{"compound": "hexagonal Re", "space_group": "P6_3/mmc", "system": "Ag solute", "method": "r²SCAN", "remark": "this method missed its lab check on differences between solutes", "equilibrium Ea for diffusion via vacancies, from the ground-state site [eV]": 4.84}
{"compound": "cubic Mo", "space_group": "Im-3m", "system": "Fe solute", "method": "RPBE on r2SCAN geometries", "remark": "the same calculation in r2SCAN missed its lab check on differences between solutes", "equilibrium Ea for diffusion via vacancies, from the ground-state site [eV]": 3.81}
{"compound": "Ir", "space_group": "Fm-3m", "system": "dissolved Si", "method": "PBEsol on r2SCAN geometries", "remark": "the same calculation in r2SCAN missed its lab check on differences between solutes", "equilibrium Ea for diffusion via vacancies, from the ground-state site [eV]": 3.60}
{"compound": "cubic Rh", "space_group": "Fm-3m", "system": "Mo solute", "method": "PBEsol on r2SCAN geometries", "remark": "the same calculation in r2SCAN missed its lab check on differences between solutes; this route is in doubt", "equilibrium Ea for diffusion via vacancies, from the ground-state site [eV]": 4.33}